First-principles data

| crystal | space group | theory | remark | formation energy from the elements [eV/atom] |
|---|---|---|---|---|
| orthorhombic IrPdSi2 | Pmn21, orthorhombic | mBEEF | doubtful: it includes the strain energy of another functional's geometry | -0.64 |
| orthorhombic Cu2HgSnS2Te2 | Fmm2, orthorhombic | HSE06 hybrid DFT | - | -0.30 |
| hexagonal CaCuB | P-6m2, hexagonal | r2SCAN meta-GGA | - | 0.12 |
| orthorhombic TiCoIrAl | Pmmm, orthorhombic | HSE06 hybrid DFT | doubtful: it includes the strain energy of another functional's geometry | -0.93 |
| tetragonal Ti2NbSi2 | P4/mbm, tetragonal | WC | - | -0.82 |
| trigonal InAl5As3Sb3 | P3m1, trigonal | SevenNet-l3i5 (machine-learned potential) | - | -0.27 |
| rhombohedral BaAuH3 | R3m, rhombohedral | SG4 | - | -0.31 |
| tetragonal CdNbPt2 | P4/mmm, tetragonal | r2SCAN meta-GGA | - | -0.61 |
| triclinic Ag2AlInSeS3 | P1, triclinic | DFT-LDA | doubtful: it includes the strain energy of another functional's geometry | -0.59 |
| rhombohedral CdScAsS | R3m, rhombohedral | HSE06 hybrid DFT | - | -0.99 |
| tetragonal Sr2CaGaN3 | P4/mmm, tetragonal | DFT (PBEsol) | - | -0.68 |
| Li2CdSiSe3Te | Cm | r²SCAN-L | - | -0.83 |